First-principles data

bare Ru(0001) surface, surface Ru atom (bonded to 9 Ru, and to S of the adsorbate; level with the adsorbate-free surface's top heavy atom; one of 2 alike) beside reacted MeSH (split into CH3S (on Ru) and H (on Ru)), 0.99 nm⁻² coverage
functional: r2SCAN on r2SCAN+rVV10 geometries
remark: other products may be lower
Ru Bader charge (ground state): 0.04 e
atoms-in-molecules (AIM) charge on Ru with the core vacancy present and its charge counted: -0.25 e